Simulation summary

cubic cadmium(II) sulfide in F-43m, No. 216, F substituting for S; r2SCAN with HSE06 band edges (remark: further charges may be stable); (+/0) level relative to the valence band maximum: 2.08 eV; (+/0) level's depth below the conduction band minimum: 0.03 eV [expt.: CdS (P63mc): defect level below the conduction band = 35.1 meV, or 0.0351 eV (for F, donor, S site)]